Calculated properties

[PBEsol] hexagonal PdTaS2 [P-6m2]: theoretical electronic band gap = 0.00 eV
[DD-RSH-CAM] rhombohedral Zn3MgS3Se [R3m]: theoretical electronic band gap = 3.87 eV
[PBEsol] orthorhombic AuPdCuZr [Pmmm]: theoretical electronic band gap = 0.00 eV
[DD-r²SCANH] trigonal RhLiRb2Br6 [P-3m1], uniaxial strain ∥ [11-20]: +3%, transverse dimensions constant: theoretical electronic band gap = 4.32 eV